C2* → 2 C* on the Rh(100) surface | rev-vdW-DF2 | C-C distance in the transition state (breaking bond): 1.80 Å | magnitude of the transition state's imaginary frequency (rigid slab): 285 cm-1 | net Bader charge on the adsorbate in the transition state: -0.73 e | zero-point correction to the forward barrier: -0.04 eV
gas-phase protolytic ligand exchange between MoBr4 and (CH3)2NNH2 forming Mo(CH3N(CH3)NH)Br3 and HBr | PW6B95-D3(BJ)//ωB97X-D3(BJ) (remark: the same calculation in ωB97M-V missed its lab check on activation energies; the saddle lies below the separated products) | activation enthalpy at 298 K (from separated reactants, triplet path): -13.5 kJ/mol
an O vacancy with added 2 H near the interface of amorphous Al2O3 on bixbyite In2O3(001), 0.1 Å into the amorphous Al2O3 from interface 1 | r2SCAN meta-GGA (remark: one site in one model; includes a wider rearrangement of the stack; not checked against measurements) | binding energy (positive if bound) relative to 2 free H atoms (charge 0 before and after): 3.26 eV
hydroxylated monoclinic HfO2(-111) with 2.3 terminal and 2.3 bridging OH/nm², reaction O-H* + HfI4 → O-HfI3* + HI (first ligand exchange), surface cell area 1.31 nm² | RPBE//r²SCAN+rVV10 (remark: r2SCAN+rVV10 missed its lab check on barriers; a higher saddle may lie on the way; a lower path may exist; other bonds change too; the path ends above the lowest product, and the step's own rise may be far lower) | overall barrier (largest rise from any state to a later one, desorption included): 0.54 eV
SiH4* dissociation to SiH3* + H* over Si-precovered, Si-terminated tetragonal WSi2(112) (14.5 adatoms/nm²), 1.24 nm² surface supercell | harmonic transition-state theory on rev-vdW-DF2 (remark: this method missed its lab check on clean surfaces' barriers; the surface itself rearranges; the layer rearranges into a lower form than its reference; the search may have missed a lower arrangement of the layer) | log10 of the reaction probability per collision from the gas (300 °C): -2.1
dissociation of adsorbed SiCl3 into SiCl2* and Cl* on the Ru/Si-terminated (110) surface of CsCl-type RuSi at an extra Si precoverage of 14.4 nm⁻², 0.97 nm² surface supercell | optB88-vdW//rev-vdW-DF2 (remark: the same calculation in rev-vdW-DF2 missed its lab check on clean surfaces' barriers; the surface itself rearranges) | reverse activation barrier from the separately adsorbed products: 0.74 eV
α-cristobalite SiO2(101) with 4.9 NH2 per nm², etch step (*O)Si(OH)3 + H2O(g) → *OH + Si(OH)4(g) (H2O breaking the last Si-O back bond; once the site has reacted with 2 H2O), 1.63 nm² supercell | r²SCAN+rVV10 (remark: the surface is metastable, as it has a lower form) | highest occupied level of the slab (after the step, with any gaseous product gone, relative to vacuum): -5.82 eV | lowest unoccupied level of the slab (after the step, with any gaseous product gone, relative to vacuum): -0.59 eV | change in the cell's outward dipole (after the step, with any gaseous product gone, from the surface before the step): -0.12 e Å
Ti (P63/mmc), free-standing 1.78 nm thick (10-10) film, 14 atomic layers, both faces Ti-terminated and cut 0.85 Å above the next layer, 300 K, current along [1-210] | r2SCAN meta-GGA (remark: not checked against measurements; magnetic here, unlike the bulk, perhaps spuriously; functionals differ widely on its moments; the density wasn't fully converged; its bands differ slightly from the self-consistent ones) | ballistic conductance per width: 13.2 G₀/nm | ballistic conductance per cross-sectional area: 0.577 ×10¹⁵ S/m² | ratio to the bulk's ballistic conductance per area: 0.942 | ratio to the bulk's conductivity (at the same constant relaxation time): 0.797 | share of the ballistic conductance in the majority spin channel: 55 %
InGaZnO4:Tl (R3m, 25% substitution on the Zn site, [Tl] = 3.1×10²¹ cm⁻³), host crystal with unmixed Ga and Zn layers at its undoped r2SCAN lattice constants, regularly spaced neutral dopants, without spin-orbit effects | HSE06 on r²SCAN geometries (remark: not checked against measurements; unreliable, as the coarse k-mesh may polarize the carriers falsely; its carriers are neither clearly free nor bound) | magnetic moment per dopant: 0.78 μB | magnetic moment on Tl: 0.23 μB | magnetic moment on Tl's neighbors: 0.32 μB
hexagonal La2O3, C_La, total spin moment of 1 μB in the -2 charge state and 2 μB in the -3 charge state, with a metastable structure in the -3 charge state | HISS + one-dimensional multiphonon theory with HSE06 coupling (remark: it has rearranged away from the named sites; one charge is never the lowest (negative U); the same atoms are lower as another defect; such values missed their lab check badly, and real capture can be far faster) | direct multiphonon capture cross-section at 300 K (electron capture at charge -2): 1.1e-18 cm²
interstitial H in amorphous In-Sn-Zn-O with an In:Sn:Zn atomic ratio of 1:1:1, model 2 (150 atoms/cell) | r2SCAN meta-GGA (remark: a learned potential made the glass; not checked against measurements) | mean energy over all O sites, relative to the most stable form found (charge +1): 0.99 eV | standard deviation of the energy over all O sites (charge +1): 0.39 eV
amorphous InZnO_x (In/Zn = 5/1), In atom (bonded to 6 O; 3.29 Å from the defect) at interstitial H (charge -1; as H on metal; nearest metals In at 1.9 Å, In at 2.0 Å, In at 2.8 Å, Zn at 3.0 Å and In at 3.2 Å) | HSE06 on r²SCAN geometries (remark: such values missed their lab check, which had only other elements; a learned potential made the glass; usually not the lowest form at this charge; includes a lasting rearrangement of the glass) | quadrupole coupling C_Q of ¹¹⁵In: -142 MHz
elementary step *SiCl3I → *SiCl3 + *I on tetragonal-phase MoSi2(110) with mixed Mo/Si termination | harmonic transition-state theory on rev-vdW-DF2 (remark: this method missed its lab check on barriers) | log10 of the forward rate constant in s⁻¹ (200 °C): 10.8 | log10 of the forward rate constant in s⁻¹ (300 °C): 11.0 | log10 of the forward rate constant in s⁻¹ (400 °C): 11.2 | log10 of the backward rate constant in s⁻¹ (300 °C, per site at unit coverages): 7.0 | log10 of the reaction probability per collision from the gas (300 °C): 0.0
BaF2(111), reaction Ba* + 2 F* + 2 C2H6(g) → Ba vacancy + Ba(C2H5)2(g) + 2 HF(g) at a top Ba atom (originally bonded to 7 F), 1.48 nm² cell | ωB97M-V//r²SCAN+rVV10 (remark: r2SCAN+rVV10 missed its lab check on which materials etch) | overall reaction energy per atom removed: 12.03 eV
Cu(100) (clean surface), N atom (in H3N2; bonded to H and N, and to 2 Cu of the surface) of the adsorbed product of the step N2H4 → NHNH2* + H* (N2H4 dissociates at a bond to H), surface coverage 0.99 nm⁻² | r²SCAN ΔSCF on r²SCAN+rVV10 geometries (remark: the product may have lower forms) | core-level N 1s binding energy (from the Fermi level, calibrated to one measured line): 398.71 eV
amorphous oxide with a metal composition of In:Ga:Zn = 10:1:1, O atom (bonded to 2 In and 1 Zn; 2.65 Å from the defect) at interstitial H (charge -1; as H on metal; nearest metals In at 1.9 Å, In at 2.0 Å, Zn at 2.5 Å, In at 3.0 Å and In at 3.6 Å) | r2SCAN meta-GGA (remark: such values missed their lab check; a learned potential made the glass; usually not the lowest form at this charge) | quadrupole coupling C_Q of ¹⁷O: -5.14 MHz | field-gradient asymmetry η: 0.57